| Compound | Space group | Functional | d_NN(Ag–Br) [Å] | d_NN(Hg–Br) [Å] | d_NN(Hg–I) [Å] |
|---|---|---|---|---|---|
| Ag2HgI3Br | Cm | r²SCAN+rVV10 | 2.67 | 2.77 | 2.79 |